Q: What does r²SCAN give for GeCSi6 [No. 35]?
A: The average bond length from C to its 4 closest atoms is 2.039 Å.